According to r2SCAN meta-GGA, molybdenum incorporated on the silicon sublattice in 4H-carborundum (P63mc) (global-minimum configuration found for each charge state) (remark: not checked against measurements) has a minimum eigenvalue of the elastic dipole tensor P(q = +1), electron chemical potential at the VBM (positive for a defect that expands the host) of 2.5 eV, a middle eigenvalue of the elastic dipole tensor, charge state +1, E_F at the valence band maximum (positive for lattice expansion) of 10.7 eV and a P_max(q = +1, E_F = E_VBM), largest eigenvalue of the elastic dipole tensor (positive = expansion) of 13.0 eV. At the r2SCAN meta-GGA level, Pb on In's site in bixbyite In2O3 (Ia-3) (in its lowest form at each charge) (remark: not checked against measurements) shows a minimum eigenvalue of the elastic dipole tensor P(q = +1), electron chemical potential at the VBM (positive for a defect that expands the host) of 3.4 eV, a middle eigenvalue of the elastic dipole tensor, charge state +1, E_F at the valence band maximum (positive for lattice expansion) of 3.6 eV and a P_max(q = +1, E_F = E_VBM), largest eigenvalue of the elastic dipole tensor (positive = expansion) of 4.0 eV. At the HSE06 hybrid DFT level, fluorine in an interstitial position in argutite (germanium oxide) (lowest-energy state along the hop path) (remark: a rival form or path lies close; not checked against measurements) shows a minimum eigenvalue of the elastic dipole tensor P(q = -1), electron chemical potential at the VBM (positive for a defect that expands the host) of 6.6 eV, a middle eigenvalue of the elastic dipole tensor, charge state -1, E_F at the valence band maximum (positive for lattice expansion) of 9.8 eV and a P_max(q = -1, E_F = E_VBM), largest eigenvalue of the elastic dipole tensor (positive = expansion) of 16.1 eV. At the HSE06 hybrid DFT level, germanium incorporated on the aluminum sublattice complexed with a vacant oxygen site in α-aluminium oxide (global-minimum configuration found for each charge state) (remark: not checked against measurements) shows a minimum eigenvalue of the elastic dipole tensor P(q = +1), electron chemical potential at the VBM (positive for a defect that expands the host) of -4.5 eV, a middle eigenvalue of the elastic dipole tensor, charge state +1, E_F at the valence band maximum (positive for lattice expansion) of 2.7 eV and a P_max(q = +1, E_F = E_VBM), largest eigenvalue of the elastic dipole tensor (positive = expansion) of 7.6 eV. At the r2SCAN meta-GGA level, ruthenium in an interstitial position in elemental silicon (Si) (global-minimum configuration found for each charge state) (remark: the spin is unsure) shows a minimum eigenvalue of the elastic dipole tensor P(q = +1), electron chemical potential at the VBM (positive for a defect that expands the host) of 0.3 eV, a middle eigenvalue of the elastic dipole tensor, charge state +1, E_F at the valence band maximum (positive for lattice expansion) of 0.3 eV and a P_max(q = +1, E_F = E_VBM), largest eigenvalue of the elastic dipole tensor (positive = expansion) of 3.5 eV. At the RPBE level, iridium incorporated on the aluminum sublattice in L12 scandium trialuminide (remark: not checked against measurements) shows a lowest eigenvalue of the elastic dipole tensor (positive for lattice expansion) of -3.8 eV, a middle principal value of the elastic dipole tensor P_ij (positive = expands the crystal) of -1.2 eV and an elastic dipole tensor, max. principal value (> 0 for expansion) of -1.2 eV. At the r2SCAN meta-GGA level, fluorine incorporated on the oxygen sublattice complexed with a vacant oxygen site in monoclinic hafnium dioxide (P21/c) (global-minimum configuration found for each charge state) (remark: the pair may not be bound; the supercell may bias an open shell's anisotropy; not checked against measurements) shows a minimum eigenvalue of the elastic dipole tensor P(q = +2), electron chemical potential at the VBM (positive for a defect that expands the host) of -6.2 eV, a middle eigenvalue of the elastic dipole tensor, charge state +2, E_F at the valence band maximum (positive for lattice expansion) of 0.8 eV and a P_max(q = +2, E_F = E_VBM), largest eigenvalue of the elastic dipole tensor (positive = expansion) of 2.7 eV. According to DFT (PBEsol), a substitutional tin impurity in elemental ruthenium (Ru) (remark: this method missed its lab check) has a lowest eigenvalue of the elastic dipole tensor (positive for lattice expansion) of 10.9 eV, a middle principal value of the elastic dipole tensor P_ij (positive = expands the crystal) of 10.9 eV and an elastic dipole tensor, max. principal value (> 0 for expansion) of 16.2 eV. At the HSEsol level, Ag on Si's site in alpha-quartz SiO2 (P3221) (in its lowest form at each charge) (remark: depends on the cell's size; not checked against measurements) shows a minimum eigenvalue of the elastic dipole tensor P(q = -1), electron chemical potential at the VBM (positive for a defect that expands the host) of 1.7 eV, a middle eigenvalue of the elastic dipole tensor, charge state -1, E_F at the valence band maximum (positive for lattice expansion) of 1.8 eV and a P_max(q = -1, E_F = E_VBM), largest eigenvalue of the elastic dipole tensor (positive = expansion) of 16.2 eV. According to DD-r²SCAN, boron incorporated on the silicon sublattice complexed with phosphorus incorporated on the silicon sublattice in beta-trisilicon tetranitride (global-minimum configuration found for each charge state) (remark: the supercell may bias an open shell's anisotropy; not checked against measurements) has a minimum eigenvalue of the elastic dipole tensor P(q = +1), electron chemical potential at the VBM (positive for a defect that expands the host) of -22.1 eV, a middle eigenvalue of the elastic dipole tensor, charge state +1, E_F at the valence band maximum (positive for lattice expansion) of -13.4 eV and a P_max(q = +1, E_F = E_VBM), largest eigenvalue of the elastic dipole tensor (positive = expansion) of -12.4 eV. At the DD-r²SCAN level, Li on Al's site next to a vacancy of N in wurtzite AlN (P63mc) (in its lowest form at each charge) (remark: not checked against measurements) shows a lowest eigenvalue of the elastic dipole tensor in charge state 0 (positive for lattice expansion) of 3.9 eV, an intermediate principal elastic dipole component, charge 0 (sign convention: positive = expansive) of 6.2 eV and a P_1 in the 0 charge state (elastic dipole principal values ordered P_1 ≥ P_2 ≥ P_3, positive for dilatation of the crystal) of 7.0 eV. According to HSE06 hybrid DFT, lithium in an interstitial position in CuAu-I ordered In0.5Ga0.5As (chemically ordered alloy, most stable configuration on the diffusion path) (remark: a rival form or path lies close; not checked against measurements) has a minimum eigenvalue of the elastic dipole tensor P(q = +1), electron chemical potential at the VBM (positive for a defect that expands the host) of 2.5 eV, a middle eigenvalue of the elastic dipole tensor, charge state +1, E_F at the valence band maximum (positive for lattice expansion) of 4.6 eV and a P_max(q = +1, E_F = E_VBM), largest eigenvalue of the elastic dipole tensor (positive = expansion) of 4.6 eV. According to DD-r²SCAN, carbon incorporated on the nitrogen sublattice complexed with hydrogen in an interstitial position in boron nitride (BN) (F-43m) (global-minimum configuration found for each charge state) (remark: not checked against measurements) has a lowest eigenvalue of the elastic dipole tensor in charge state 0 (positive for lattice expansion) of 7.5 eV, an intermediate principal elastic dipole component, charge 0 (sign convention: positive = expansive) of 8.8 eV and a P_1 in the 0 charge state (elastic dipole principal values ordered P_1 ≥ P_2 ≥ P_3, positive for dilatation of the crystal) of 13.2 eV. According to r2SCAN meta-GGA, aluminum in an interstitial position in monoclinic zirconium oxide (P21/c) (lowest-energy state along the hop path) (remark: not checked against measurements) has a minimum eigenvalue of the elastic dipole tensor P(q = +3), electron chemical potential at the VBM (positive for a defect that expands the host) of -3.3 eV, a middle eigenvalue of the elastic dipole tensor, charge state +3, E_F at the valence band maximum (positive for lattice expansion) of 8.7 eV and a P_max(q = +3, E_F = E_VBM), largest eigenvalue of the elastic dipole tensor (positive = expansion) of 18.6 eV. According to r2SCAN meta-GGA, interstitial vanadium (V, which isn't a vacancy) in zinc-blende SiGe (F-43m) (an ordered alloy, in its lowest form at each charge) (remark: the spin is unsure; not checked against measurements) has a lowest eigenvalue of the elastic dipole tensor in charge state 0 (positive for lattice expansion) of 1.5 eV, an intermediate principal elastic dipole component, charge 0 (sign convention: positive = expansive) of 1.5 eV and a P_1 in the 0 charge state (elastic dipole principal values ordered P_1 ≥ P_2 ≥ P_3, positive for dilatation of the crystal) of 3.3 eV. According to HSE06 hybrid DFT, silicon incorporated on the lanthanum sublattice complexed with a vacant oxygen site in A-type lanthanum(III) oxide (global-minimum configuration found for each charge state) (remark: the supercell may bias an open shell's anisotropy; not checked against measurements) has a minimum eigenvalue of the elastic dipole tensor P(q = +2), electron chemical potential at the VBM (positive for a defect that expands the host) of -10.5 eV, a middle eigenvalue of the elastic dipole tensor, charge state +2, E_F at the valence band maximum (positive for lattice expansion) of -6.0 eV and a P_max(q = +2, E_F = E_VBM), largest eigenvalue of the elastic dipole tensor (positive = expansion) of 5.8 eV. According to DD-r²SCAN, fluorine incorporated on the oxygen sublattice in zircon (ZrSiO4) (global-minimum configuration found for each charge state) (remark: not checked against measurements) has a minimum eigenvalue of the elastic dipole tensor P(q = +1), electron chemical potential at the VBM (positive for a defect that expands the host) of -1.2 eV, a middle eigenvalue of the elastic dipole tensor, charge state +1, E_F at the valence band maximum (positive for lattice expansion) of 1.0 eV and a P_max(q = +1, E_F = E_VBM), largest eigenvalue of the elastic dipole tensor (positive = expansion) of 4.9 eV. At the DFT (PBEsol) level, germanium incorporated on the gallium sublattice complexed with a vacant gallium site in beta-gallia (C2/m) (lowest-energy state along the hop path) (remark: not checked against measurements) shows a minimum eigenvalue of the elastic dipole tensor P(q = -2), electron chemical potential at the VBM (positive for a defect that expands the host) of -12.0 eV, a middle eigenvalue of the elastic dipole tensor, charge state -2, E_F at the valence band maximum (positive for lattice expansion) of 3.3 eV and a P_max(q = -2, E_F = E_VBM), largest eigenvalue of the elastic dipole tensor (positive = expansion) of 7.3 eV. At the r2SCAN meta-GGA level, tungsten in an interstitial position in gallium mononitride (GaN) (global-minimum configuration found for each charge state) (remark: not checked against measurements) shows a minimum eigenvalue of the elastic dipole tensor P(q = +3), electron chemical potential at the VBM (positive for a defect that expands the host) of 18.3 eV, a middle eigenvalue of the elastic dipole tensor, charge state +3, E_F at the valence band maximum (positive for lattice expansion) of 31.6 eV and a P_max(q = +3, E_F = E_VBM), largest eigenvalue of the elastic dipole tensor (positive = expansion) of 31.7 eV. At the DFT (PBEsol) level, hafnium incorporated on the nickel sublattice in MnP-type nickel monosilicide (remark: not checked against measurements) shows a lowest eigenvalue of the elastic dipole tensor (positive for lattice expansion) of 15.2 eV, a middle principal value of the elastic dipole tensor P_ij (positive = expands the crystal) of 16.7 eV and an elastic dipole tensor, max. principal value (> 0 for expansion) of 17.8 eV. According to DD-r²SCAN, a vacancy of Ga in InGaZnO4 (P2/m) (with its cations ordered, in its lowest form at each charge) (remark: not checked against measurements) has a minimum eigenvalue of the elastic dipole tensor P(q = -3), electron chemical potential at the VBM (positive for a defect that expands the host) of -1.9 eV, a middle eigenvalue of the elastic dipole tensor, charge state -3, E_F at the valence band maximum (positive for lattice expansion) of 9.7 eV and a P_max(q = -3, E_F = E_VBM), largest eigenvalue of the elastic dipole tensor (positive = expansion) of 16.1 eV. According to r2SCAN meta-GGA, a substitutional magnesium impurity in diamond (carbon) (global-minimum configuration found for each charge state) has a minimum eigenvalue of the elastic dipole tensor P(q = -1), electron chemical potential at the VBM (positive for a defect that expands the host) of 25.7 eV, a middle eigenvalue of the elastic dipole tensor, charge state -1, E_F at the valence band maximum (positive for lattice expansion) of 33.8 eV and a P_max(q = -1, E_F = E_VBM), largest eigenvalue of the elastic dipole tensor (positive = expansion) of 33.8 eV. At the HSE06 hybrid DFT level, an arsenic interstitial in gallium monoarsenide (GaAs) (global-minimum configuration found for each charge state) shows a minimum eigenvalue of the elastic dipole tensor P(q = -1), electron chemical potential at the VBM (positive for a defect that expands the host) of 8.4 eV, a middle eigenvalue of the elastic dipole tensor, charge state -1, E_F at the valence band maximum (positive for lattice expansion) of 11.9 eV and a P_max(q = -1, E_F = E_VBM), largest eigenvalue of the elastic dipole tensor (positive = expansion) of 16.9 eV. At the HSE06 hybrid DFT level, fluorine incorporated on the oxygen sublattice complexed with a vacant zirconium site in ordered Hf0.5Zr0.5O2 (Pc) (chemically ordered alloy, most stable configuration at every charge state) (remark: not checked against measurements) shows a minimum eigenvalue of the elastic dipole tensor P(q = -1), electron chemical potential at the VBM (positive for a defect that expands the host) of -2.2 eV, a middle eigenvalue of the elastic dipole tensor, charge state -1, E_F at the valence band maximum (positive for lattice expansion) of 7.8 eV and a P_max(q = -1, E_F = E_VBM), largest eigenvalue of the elastic dipole tensor (positive = expansion) of 15.3 eV.